First-principles data

At the r2SCAN level, the thorium magnesium iridium hydride ThMgIr2H6 (R-3m, no. 166) shows a magnitude of C_Q(Mg) of 11.4 MHz, a position of the highest-frequency peak in the magnesium NQR spectrum of 3.42 MHz, a principal component of the electric field gradient at the hydrogen site of 1.05 ×10²¹ V/m², an EFG asymmetry (H) of 0.15, a magnitude of C_Q(H) of 0.073 MHz and a position of the highest-frequency peak in the hydrogen NQR spectrum of 0.057 MHz.
At the r2SCAN level, CeHN3Th (P3m1, no. 156) shows an energy above the convex hull of 16 meV per atom, a cohesive energy E_c of 5.84 eV per atom, a ρ of 8.31 g cm⁻³ and a SOC-corrected formation energy of -1.411 eV per atom.